DFT results

DFT (r2SCAN) run on Rb₂CaP₂O₆ [R3̄m], T/K = 300 finished: cubic anharmonic force as a percentage of the harmonic force at classical thermal displacements = 15, % of heat-carrying phonon scattering from 4ph processes = 24, coherence contribution to lattice thermal conductivity in percent = 10
r²SCAN+U run on barium nickel fluoride Ba₂Ni₇F₁₈ [P1̄], T/K = 300 finished: cubic anharmonic force as a percentage of the harmonic force at classical thermal displacements = 21, % of heat-carrying phonon scattering from 4ph processes = 6, coherence contribution to lattice thermal conductivity in percent = 15